DFT results

vdW-DF predicts that silver substituting for magnesium in tetragonal MgIn$_2$SnAs$_4$ [I$\bar{4}$2m] (1 in 5) (remark: doubtful: it includes the strain energy of another functional's geometry) has a ΔE$_{sub}$ of 2.22 eV.
HSEsol gives an ultrathin sheet of Mo$_2$VSe$_5$Te (remark: doubtful) an EA of 5.23 eV.
r²SCAN gives a neutral indium vacancy defect (site 2 of 2) in monoclinic In$_2$GaAl$_3$N$_6$ [Pm] (24-atom cell, from the pure elements) a defect formation enthalpy ΔH$_f$ of 5.79 eV.
mBEEF predicts that trigonal AuInSb [P3m1] has a near-Fermi-level density of states (DOS, window half-width ≈ 0.4 eV) of 0.492 states/eV per atom.
PBEsol gives Se substituting for S (next to 1 Ag, 1 Ga and 2 Zn) in AgZnGaS3 [Cm] (1 in 18) a ΔE$_{sub}$ of 0.34 eV.
PBEsol gives Pd substituting for Ni in Fe6Co3PtNi2 [P4/mmm] (25% Pd) an a of 2.653 Å, a c lattice constant of 19.74 Å, an average bond length at the dopant site (12 nearest neighbors) of 2.605 Å and a lattice volume change on a per-atom basis of 1.678 %.
HSE06 predicts that orthorhombic BaScAuS$_3$ [Cmcm] has a calculated smallest valence-to-conduction band gap at the same k-point of 2.134 eV and a hole conductivity effective mass (directional harmonic mean) of 0.635 m_0.
rVV10 predicts that a sheet of Bi2Sb2Se3Te3 [P2/m] (2 layers) has an E$_{vac}$ − E$_{VBM}$ of 5.33 eV.
HSE06 gives lead substituting for gold in fluorite-type AuAl$_2$ (1 in 16) (remark: doubtful) a ΔE$_{sub}$ of 2.03 eV.
rVV10 predicts that monoclinic TaPdNiTe$_3$ [P2$_1$/m] has a calculated band gap of 0.00 eV.
PBEsol gives Cu substituting for Fe in Hf2Fe2Zn [P4/mbm] (1 in 12) an a of 6.371 Å, a c lattice constant of 3.748 Å, an average distance from the dopant site to its nearest neighbor of 2.349 Å and a lattice volume change on a per-atom basis of 0.405 %.
r²SCAN predicts that monoclinic TaMo$_2$C$_2$ [C2/m] has a near-Fermi-level density of states (DOS, window half-width ≈ 0.4 eV) of 0.476 states/eV per atom, a G$_H$ of 114.4 GPa, a VRH-averaged elastic modulus E of 304.4 GPa, a Hill-averaged Poisson ratio of 0.331, a longitudinal wave speed c$_L$ in a polycrystal of 6.404 km s⁻¹ and a speed of sound (shear waves, polycrystal) of 3.221 km s⁻¹.